compound  symmetry  method  result
orthorhombic CuZnP  Pnma, orthorhombic  r²SCAN  density 6.24 g/cm³; energy above competing phases 101 meV/atom; cohesive energy 3.03 eV/atom; states at Fermi level 0.05 per eV per atom
tetragonal CsLiRu₂As₂  P4mm, tetragonal  r2SCAN+rVV10  density 5.76 g/cm³; cohesive energy 4.12 eV/atom; states at Fermi level 0.328 per eV per atom
tetragonal Ti₈CN₄  P4̄m2, tetragonal  r²SCAN  density 4.93 g/cm³; energy above competing phases 56 meV/atom; cohesive energy 6.38 eV/atom; states at Fermi level 0.57 per eV per atom
monoclinic sodium yttrium oxide (NaYO₂)  C2/c, monoclinic  r²SCAN  density 4.40 g/cm³; energy above competing phases -124 meV/atom; cohesive energy 5.77 eV/atom